DFT results

At the PET-OMAD-S (machine-learned potential) level, Zr3CN in No. 160 shows a formation enthalpy of -1.22 eV per atom. According to MACE-MPA-0 (machine-learned potential), TiNbMo2N4 in Cm has a formation enthalpy of -0.80 eV per atom. At the r²SCAN level, CdZnAsCl in No. 160 (remark: doubtful: it includes the strain energy of another functional's geometry) shows a formation enthalpy of -0.42 eV per atom. At the SCAN level, CaPd2Ge2 in I4/mmm (remark: doubtful: it includes the strain energy of another functional's geometry) shows a formation enthalpy of -0.80 eV per atom.